## V_N–H pair near the HfO₂/GaN(0001) heterointerface, HfO₂/GaN interface 1, gallium-polar (0001) orientation of the GaN, 1.5 Å into the GaN
TASK results
remark: one site in one model; includes a wider rearrangement of the stack; its depth differs with its charge; the same calculation in HSE06 missed its lab check
transition level above valence band of GaN (0/-2): 2.92 eV

## CoCl₂(ads) → CoCl(ads) + Cl(ads) over Cl-precovered (8.5 per nm²) Co/Si-terminated CoSi(100), supercell area of 1.17 nm²
rev-vdW-DF2 results
remark: this method missed its lab check on clean surfaces' barriers; the barrier may be too high, as the path starts above the reactants' lowest state; the surface itself rearranges; the layer rearranges into a higher form than its reference, and a lower one may exist; any barrier to entering the layer is left out; only an estimate, as no saddle converged
energy of the transition state relative to the gas-phase reactant: 0.08 eV

## amorphous In-Ga-Zn oxide (In:Ga:Zn = 1:1:4), Zn atom (bonded to 4 O; 2.78 Å from the defect) at interstitial H (charge -1; as a hydroxyl; nearest metals Zn at 2.5 Å, Zn at 2.7 Å, Zn at 2.8 Å, Zn at 2.8 Å and Ga at 3.0 Å)
LAK on r2SCAN geometries results
remark: such values missed their lab check; a learned potential made the glass; metals trap two of the electrons, and in HSE06 such forms are almost never as stable as charge +1; the sign means little, as η is near 1
quadrupole coupling C_Q of ⁶⁷Zn: -20.6 MHz

## Si(100)-(2×1)-H phase with all dimers doubly occupied as H–Si–Si–H, band of the C-O stretch of O bonded to C and Ir (mixed with the antisymmetric deformation of CH3 bonded to C; C-C stretch of CH bonded to two C; the lower in wavenumber of 2 such; one mode per cell) at the reacting site after the step Si-H* + Ir(acac)3 → Si-Ir(acac)2* + Hacac, 1.2 nm² surface cell
rev-vdW-DF2 results
remark: the product may have lower forms
harmonic wavenumber: 1374 cm-1

## an extra Ti atom in organosilicate glass (SiCOH) with one methyl group to each Si, Fermi level at mid-gap
PBEsol on r2SCAN geometries results
remark: not checked against measurements; the glass is a bond-switching model; a higher charge may be more stable; no lower charge was tried; this method may prefer other sites
most stable charge state: 0.00 e

## pristine monoclinic HfO₂(-111), Cl atom (bonded to 2 Hf of the surface) of reacted PCl3 (split into Cl2P (on Hf and O) and Cl (on Hf)), adsorbate coverage of 0.76 per nm²
r2SCAN+rVV10 results
remark: other products may be lower
shortest bond length Cl-Hf (to the surface): 2.62 Å
longest bond length Cl-Hf (to the surface): 2.94 Å
height above the adsorbate-free surface's top heavy atom: 0.9 Å

## reaction SiH3CH3* → CH3* + SiH3* on Si-terminated CoSi2(111) precovered with 3.4 (EtCp) per nm², supercell area of 1.49 nm²
r2SCAN+rVV10//rev-vdW-DF2 results
remark: the same calculation in rev-vdW-DF2 missed its lab check on clean surfaces' barriers; the layer has a lower arrangement that the search missed; only an estimate, as no saddle converged
activation barrier from the adsorbed reactant: 3.33 eV
energy of the transition state relative to the gas-phase reactant: 3.01 eV

## ScN (Fm-3m), sheared along [110] on (001), cell otherwise free to relax
r²SCAN results
remark: past the first instability in r2SCAN
volume change (at 21% shear strain): 0.2 %
volume change (at 24.5% shear strain): 0.7 %
volume change (at 28% shear strain): 1.4 %
volume change (at 31.5% shear strain): 2.5 %

## reaction Al(CH3CH(CH2)CH3)3* → Al(CH3CH(CH2)CH3)2* + CH3CH(CH2)CH3* on Al/Sc-terminated Al3Sc(111) precovered with 2.5 CH3CH(CH2)CH3 per nm², supercell area of 2.03 nm²
r2SCAN+rVV10//rev-vdW-DF2 results
remark: the same calculation in rev-vdW-DF2 missed its lab check on clean surfaces' barriers
activation barrier from the adsorbed reactant: 0.29 eV
energy of the transition state less that on the clean surface, both relative to the gas: 0.38 eV

## interstitial O in amorphous InGaZnO₄ (cooling rate of 270 × 10¹² K/s)
DD-PBE0 results
remark: a learned potential made the glass; not checked against measurements; it may sooner change its charge at most sites; a lower hop is often missed
standard deviation over sites of the lowest single-hop barrier (charge 0, the O-O bond passes to another pair of O): 0.23 eV

## Si dangling bond (backed by three O) with added F near the interface of SiO2 on Si(001) under 1.5% biaxial tension, at a depth of 3.6 Å in amorphous SiO₂ from interface 2
r²SCAN results
remark: one site in one model; shallow levels aren't counted; a lower structure may be missing
stable charge across the gap of Si: 0.00 e

## sinoite (Si₂N₂O), boron-oxygen pair (B_Si–O_N), charge -1, spin 1/2, about C1 symmetry, nucleus: O with 2 Si at 1.60 to 1.64 Å, 2.92 Å from the atom with the most spin
r2SCAN on HSE06 geometries results
remark: this charge is never the stable one; in a test radical the isotropic part was over 25% off the all-electron value
isotropic ¹⁷O hyperfine coupling a: -56.1 MHz
axial ¹⁷O hyperfine coupling b (A∥ = a + 2b): -8.68 MHz

## the reaction Al(N(CH3)2)2(Cp)* → Al(N(CH3)2)2* + (Cp)* on Al/Cu-terminated θ-CuAl2(101)
harmonic transition-state theory on r2SCAN+rVV10//rev-vdW-DF2 results
remark: the same calculation in rev-vdW-DF2 missed its lab check on barriers; the surface itself rearranges; the saddle has no imaginary mode on a rigid slab
log10 of the forward rate constant in s⁻¹ (200 °C): 9.7
log10 of the forward rate constant in s⁻¹ (300 °C): 10.3
log10 of the forward rate constant in s⁻¹ (400 °C): 10.7

## reaction Co(EtCp)2(g) + 5 CH3OH(g) → Co(s) + 7 C2H4(g) + 5 HCHO(g)
ωB97M-V with measured sublimation enthalpies results
remark: this method missed its lab check
reaction enthalpy at 298 K: 6.49 eV

## non-crystalline In-Ga oxide of metal composition In:Ga = 3:1, Ga atom (bonded to 4 O; 3.72 Å from the defect) at an O vacancy (charge 0; the missing O was bonded to 3 In and 1 Ga; nearest metals Ga at 1.6 Å, In at 2.0 Å, In at 2.3 Å, In at 2.7 Å and Ga at 3.4 Å)
r²SCAN results
remark: not checked against measurements; a learned potential made the glass; it may ionize in a larger cell; with the core hole its sign may differ
initial-state Ga 1s binding-energy shift (relative to its element's mean in the defect-free film): 0.14 eV
initial-state Ga 1s binding-energy shift (relative to the same atom without the defect): 0.02 eV

## OH-terminated α-cristobalite SiO₂(101) with 4.9 single Si-OH groups per nm², band of the symmetric Si-N stretch of N bonded to two C and Si (mixed with the symmetric N-C stretch of CH3 bonded to N; one mode per cell) at the reacting site after the step O-SiMe3* + SiH(NMe2)3 → O-SiH(NMe2)2* + SiMe3(NMe2) (earlier: SiMe3(NMe2) binds at O-H and loses NMe2 as HNMe2), 1.6 nm² surface cell
GGA-PBEsol results
remark: not checked against measurements; the product may have lower forms; rough, from few k-points
infrared intensity (per cell, summed over both in-plane directions): 23 km/mol

## Nb at the Σ11 (113)[1-10] symmetric tilt grain boundary of fcc Ir, area per solute atom of 0.86 nm²
RPBE results
remark: only its sign in r2SCAN was checked against measurements
Rice-Wang change in the work of separation per solute atom (negative if embrittling) (solute at its most stable site on either fracture surface): 0.06 eV

## monoclinic ZrO₂, hafnium-tantalum pair (Hf_Zr–Ta_Zr), charge 0, spin 1/2, about C1 symmetry, nucleus: Ta with 7 O at 2.01 to 2.24 Å, part of the defect and with the most spin
PBEsol on HSE06 geometries results
net spin on the atom (in its Voronoi cell): 0.475 electrons

## amorphous indium gallium zinc oxide with an atomic ratio of In:Ga:Zn = 3:2:1, Ga atom (bonded to 5 O at 1.84 to 2.19 Å), non-defective cell, melt-quench realization 6
r2SCAN with semicore states results
remark: such values missed their lab check; a learned potential made the glass
quadrupole coupling C_Q of ⁷¹Ga: -25.9 MHz

## one Se atom on free-standing graphene with a trivacancy
rev-vdW-DF2 on r2SCAN+rVV10 geometries results
remark: r2SCAN+rVV10 missed the one such barrier measured; bonds of the sheet break open; only between two bound sites, not for getting free; assumes that the spin changes freely; partly strain, at r2SCAN+rVV10's lattice constant
barrier to pass through the sheet from where it lands: 1.26 eV

## SiH2I2 adsorbed on Ru/Si-terminated CsCl-type RuSi(110) precovered with 7.2 Cl per nm², 0.97 nm² cell
rev-vdW-DF2 results
remark: the layer rearranges into a higher form than its reference, and a lower one may exist; an adsorbed state may be short-lived
shortest bond from adsorbate I to surface Ru: 2.76 Å
longest I-Si bond length within the adsorbate: 2.54 Å
Si-H bond length within the adsorbate: 1.48 Å

## BCl₃/GaN(10-10)-(OH,H) with one OH on every top Ga and one H on every top N, molecularly adsorbed at 1.01 per nm²
r2SCAN+rVV10 results
remark: at best metastable, as a reacted form is lower in r2SCAN+rVV10; a bond of the surface opens
net Bader charge on the adsorbate: 0.00 e
vacuum level shift on adsorption: 1.18 eV

## clean cubic TaN(100) in a distorted geometry, Cl atom (bonded to Ta, and to Ta of the surface; one of 4 alike) of intact adsorbed TaCl5, adsorbate coverage of 0.65 per nm²
PBEsol ΔSCF on r2SCAN+rVV10 geometries results
remark: its lab check passed, but had no case like this; the thin slab distorts; the surface is metastable, as it has a lower form; the slab is probably too thin, so it may be 0.4 eV off
core-level Cl 2p3/2 binding energy (from the Fermi level, calibrated to one measured line): 199.43 eV

## orthorhombic Hf₀.₅Zr₀.₅O₂(100) slab supported on non-crystalline SiO₂, O vacancy (charge +1; spin moment 1 μB; 4.5 Å into the orthorhombic Hf0.5Zr0.5O2 from the interface; nearest its centre are Zr at 2.2 Å, Hf at 2.2 Å and Hf at 2.4 Å) in a stack
PBEsol on HSE06 geometries results
remark: atoms' shifts narrowly missed their lab check; one small model of the interface; the alloy is an ordered stand-in
initial-state O 1s binding-energy shift caused by the defect (one atom 2.8 Å from the defect's centre, the lower in value of 2 sorts there): 0.18 eV
initial-state O 1s binding-energy shift caused by the defect (one atom 2.8 Å from the defect's centre, the higher in value of 2 sorts there): 0.27 eV
initial-state O 1s binding-energy shift caused by the defect (one atom 3.0 Å from the defect's centre): 0.15 eV
initial-state Zr 3d binding-energy shift caused by the defect (one atom 3.2 Å from the defect's centre): 0.08 eV
initial-state O 1s binding-energy shift caused by the defect (one atom 3.2 Å from the defect's centre): 0.19 eV
initial-state O 1s binding-energy shift caused by the defect (mean over 2 atoms 3.4 Å from the defect's centre): 0.15 eV